GaInZnO4 in R3m, Ar(i) center by HSE06 -> minimum Ar–Zn interatomic distance in charge state +2 2.42 Å, minimum Ar–Zn interatomic distance in charge state 0 2.34 Å